Calculated properties

trigonal niobium tungsten aluminum carbide (Nb2WAlC2) (#156), substitutional molybdenum impurity at the tungsten site (3-fold site), 1 in 8 | DFT (r2SCAN) (remark: doubtful: the cells may differ in a second way, such as a distortion that only some of them made, so their differences needn't come from the stated change) | DOS within ~0.4 eV of E_F: 0.388 states/eV per atom
monoclinic manganese nickel sulfide (MnNiS4) (#12) | r2SCAN+rVV10 | magnetic moment per atom: 0.44 μ_B/atom